First-principles data

formula	symmetry	theory	CIE 1976 lightness	redness (a*)	b* value	C*
CuNi₅Ti₄	P4/mmm, No. 123	r2SCAN	74	-1	-6	6
ErFe2B2	I4/mmm	r2SCAN	78	-2	3	4
La5Ru2Au	I4/mcm	r2SCAN	82	1	3	3
Nb₂BS	P6₃/mmc, No. 194	r2SCAN	71	3	0.00	3
Ni2IrSb	P4/mmm	r2SCAN	83	-3	4	5
ScGaTe2	R-3m	r²SCAN+rVV10	74	-1	-2	2
Zn₅Ir₆Hf	Cmmm, No. 65	r2SCAN	74	0.00	0.00	0.00
MnVCaP₂	I-4m2, No. 119	r2SCAN	70	-3	0.00	3
PdRh₂Ni	P4/mmm, No. 123	r2SCAN	89	-1	2	2
Al₃AgY₄	P4/mmm, No. 123	r2SCAN	81	1	3	3
In₂Ti₅Sb	I4/mmm, No. 139	r2SCAN	78	3	4	5
Pd₂Sr₃Ge₄	C2/m, No. 12	r2SCAN	72	-4	2	5
GeTeSe	Immm	r²SCAN+rVV10	63	-2	0.00	2
Ru₂W₃V₄	P-3m1, No. 164	r2SCAN	83	-2	0.00	2
TiPd3Cu	Cmcm	r2SCAN	82	0.00	-1	1
Ga₂RhLaSi	Imm2, No. 44	r2SCAN	78	-3	2	3
Ta₂CuSe₅	Cmcm, No. 63	r²SCAN+rVV10	67	5	0.00	5
Al₆HfLi	P4/mmm, No. 123	r2SCAN	84	-2	-4	5
PdRh₃La₂Si₄	P-4m2, No. 115	r2SCAN	73	6	6	9
In₂TiMg	P4/mmm, No. 123	r2SCAN	79	-3	0.00	3
SnGa₄Ba₂Ge₃	P-4m2, No. 115	r2SCAN	80	-1	-4	4
Sn₂Au₃Ag₂	C2/m, No. 12	r2SCAN	87	0.00	0.00	0.00
Pd₃Ca₂Si₂	C2/m, No. 12	r2SCAN	74	5	7	8
Sn₄Pd₂Sr₃	C2/m, No. 12	r2SCAN	80	-1	4	4
In₂ZnMg₂	Amm2, No. 38	r2SCAN	94	-1	0.00	1
Al₂Mg₉Ba	I4₁/amd, No. 141	r2SCAN	90	0.00	-2	2
Re₄ThSi₂	Pnnm, No. 58	r2SCAN	76	0.00	-3	3
AlZnSb₂	I-42d, No. 122	r²SCAN+rVV10	45	2	-25	25
SnAl₃Ca₂	R-3m, No. 166	r2SCAN	81	2	3	3
Ru₃Mn₅	Pmmm, No. 47	r2SCAN	77	2	-2	3
Ca2Cu4GeP3	P-4m2	r2SCAN	67	6	-1	6
NbHfS₄	C2/m, No. 12	r²SCAN+rVV10	66	-4	7	8